* reaction Ni(iPr-amd)2* → Ni(iPr-amd)* + iPr-amd* on Ni/Si-terminated NiSi(111) precovered with 3.9 I per nm², 1.54 nm² cell, iPr-amd: N,N'-diisopropylacetamidinate: RPBE//rev-vdW-DF2 (remark: the surface itself rearranges; the layer rearranges into a higher form than its reference, and a lower one may exist; close to its periodic image, so may depend on the cell's size; the path may rise further; a lower path may have been missed; getting through the layer probably has a higher barrier; only an estimate, as no saddle converged; the reactant is unbound in this method, so this means little) activation energy from the adsorbed reactant 3.37 eV